Computed values

Ta2C (space group P-3m1), Cl trapped at a vacancy of Ta
functional: r2SCAN meta-GGA
remark: not checked against measurements; the lowest interstitial has a host atom off its site, which may take a high barrier to reach; in the undisturbed crystal it would dissolve less, bind to vacancies more strongly and perhaps move faster
log10 of the vacancies per host atom needed to trap half of the Cl (100 °C): -80.4
log10 of the vacancies per host atom needed to trap half of the Cl (400 °C): -44.3
log10 of the vacancies per host atom needed to trap half of the Cl (800 °C): -27.6

TiAl (space group P4/mmm), Cl trapped at a vacancy of Al
functional: r2SCAN meta-GGA
remark: not checked against measurements; run without spin, though r2SCAN would give the crystal moments
log10 of the vacancies per host atom needed to trap half of the Cl (100 °C): -47.6
log10 of the vacancies per host atom needed to trap half of the Cl (400 °C): -26.8
log10 of the vacancies per host atom needed to trap half of the Cl (800 °C): -17.1

vanadium(III) nitride (space group P-6m2), V_N–Cl complex
functional: r²SCAN+rVV10 on rescaled r²SCAN geometries
remark: not checked against measurements; the lowest interstitial has a host atom off its site, which may take a high barrier to reach; in the undisturbed crystal it would dissolve less, bind to vacancies much more strongly and perhaps move faster; the small cell strains the interstitial, raising its energy
log10 of the vacancies per host atom needed to trap half of the Cl (100 °C): -113.5
log10 of the vacancies per host atom needed to trap half of the Cl (400 °C): -62.7
log10 of the vacancies per host atom needed to trap half of the Cl (800 °C): -39.1

hafnium diboride (space group P6/mmm), V_B–Cl complex
functional: r2SCAN meta-GGA
remark: not checked against measurements
log10 of the vacancies per host atom needed to trap half of the Cl (100 °C): -83.5
log10 of the vacancies per host atom needed to trap half of the Cl (400 °C): -46.6
log10 of the vacancies per host atom needed to trap half of the Cl (800 °C): -29.5

iridium(IV) oxide (space group P4<sub>2</sub>/mnm), V_Ir–Cl complex
functional: r2SCAN meta-GGA
remark: not checked against measurements
log10 of the vacancies per host atom needed to trap half of the Cl (100 °C): -52.9
log10 of the vacancies per host atom needed to trap half of the Cl (400 °C): -29.3
log10 of the vacancies per host atom needed to trap half of the Cl (800 °C): -18.3

wolfram (space group Pm-3n), Cl–vacancy complex, energetically most favorable W site
functional: PBEsol on rescaled r²SCAN geometries
remark: not checked against measurements
log10 of the vacancies per host atom needed to trap half of the Cl (100 °C): -75.6
log10 of the vacancies per host atom needed to trap half of the Cl (400 °C): -42.3
log10 of the vacancies per host atom needed to trap half of the Cl (800 °C): -26.8